Crystal & Symmetry & Case & Theory & DOS near E_F (about ±0.2 eV) [states/eV per atom] \\
\hline
Ta4Pd3Au & Pm & +0.5% biaxial strain in the (100) plane & r2SCAN & 0.620 \\
CuGe2Zr & P4/nmm & - & MS-B86bl & 0.405 \\
InNi4Si3Y2 & P-4m2 & - & PBEsol & 0.579 \\
AgAlCu5Rh & Pmm2 & strained +2.25% in shear between [010] and [001] & N12 & 0.388 \\